First-principles data

BeCu2GeTe3Se (P1) by HSE → mixing enthalpy with respect to I-4 BeCu2GeTe4 and I-4 BeCu2GeSe4 12.06 meV/atom
BeCu2GeTeSe3 (P1) by HSE → mixing enthalpy with respect to I-4 BeCu2GeTe4 and I-4 BeCu2GeSe4 14.48 meV/atom
BeCu2GeTe2Se2 (C2) by PBEsol+D3(BJ) (remark: doubtful: it includes the strain energy of another functional's geometry) → mixing enthalpy with respect to I-4 BeCu2GeTe4 and I-4 BeCu2GeSe4 23.80 meV/atom